With ωB97M-V/SMD//B3LYP-D4, we obtain for the intermediate in the aqueous cleavage of the Si-N bond of Si(NH2)3-NH2 (a cluster model of silicon nitride) by H2F3⁻ (3 further explicit waters, etchant at 1 mol/L, associative path; at this point: adduct) a Wiberg bond index of the Si–N bond to the leaving group of 0.41, an intrinsic atomic orbital partial charge on the central silicon atom of 1.77 e, an IAO charge on the leaving N of -0.78 e and a Si-F Wiberg bond order (new bond) of 0.48. Calculations on the second intermediate in the aqueous cleavage of the Si-N bond of Si(OH)2-NH in the ring Si(OH)2NH(SiH2NH)3 (a cluster model of silicon nitride) by HF (3 further explicit waters, etchant at 1 mol/L, associative path; at this point: adduct) with ωB97M-V/SMD//B3LYP-D4 yield a Wiberg bond index of the Si–N bond to the leaving group of 0.41, an intrinsic atomic orbital partial charge on the central silicon atom of 1.84 e, an IAO charge on the leaving N of -0.95 e and a Si-F Wiberg bond order (new bond) of 0.48. Calculations on the third transition state in the aqueous cleavage of the Si-N bond of Si(NHSiH3)2(NH2)-NHSiH3 (a cluster model of silicon nitride) by acid hydrolysis with H3O⁺ (3 further explicit waters, etchant at 1 mol/L, associative path; at this point: H transfer) with ωB97M-V/SMD//B3LYP-D4 yield a Wiberg bond index of the Si–N bond to the leaving group of 0.63, an intrinsic atomic orbital partial charge on the central silicon atom of 1.71 e and an IAO charge on the leaving N of -1.07 e. With ωB97M-V/SMD//B3LYP-D4, we obtain for the first intermediate in the aqueous cleavage of the Si-N bond of Si(NH2)F2-NH2 (a cluster model of silicon nitride) by F⁻ (3 further explicit waters, etchant at 1 mol/L, associative path; at this point: adduct) a Wiberg bond index of the Si–N bond to the leaving group of 0.75, an intrinsic atomic orbital partial charge on the central silicon atom of 1.88 e, an IAO charge on the leaving N of -1.03 e and a Si-O Wiberg bond order (new bond) of 0.40.